## Ca2CuGe (No. 11)
DFT (r2SCAN) results
average Bader volume of Ca: 15.9 Å3
average Bader volume of Cu: 29.0 Å3
average Bader volume of Ge: 36.7 Å3

## Co2Pt (No. 139)
DFT (r2SCAN) results
⟨q_Bader⟩(Co): 0.27 e
⟨q_Bader⟩(Pt): -0.54 e